- am-InGaZnO$_{4}$, Ga atom (neighbours O at 1.84, 1.85, 1.88 and 1.89 Å; nearest metal Ga at 3.06 Å; 2.32 Å from the defect) at interstitial H (charge 0; as H on metal; nearest metals Zn at 2.0 Å, Ga at 2.3 Å, Ga at 2.5 Å, Zn at 2.6 Å and Zn at 2.7 Å): HSE06 on r2SCAN geometries (remark: a learned potential made the glass; the structure isn't a minimum in HSE06; this form is never the stable one in HSE06) net s spin on the atom (in its PAW sphere) -0.004 electrons, net p spin on the atom (in its PAW sphere) -0.005 electrons, net d spin on the atom (in its PAW sphere) 0.001 electrons